Calculated properties

Crystal & Space group & System & measured & Method & Theoretical band gap [eV] \\
\hline
PdSi & Pnma & free-standing 0.64 nm diameter [100] nanowire, 12 atoms per repeat, as Pd6Si6 & undoped PdSi (B31, Pnma): band gap 0 eV (a metal, no gap) & PBEsol on rescaled r2SCAN geometries & 0.03 \\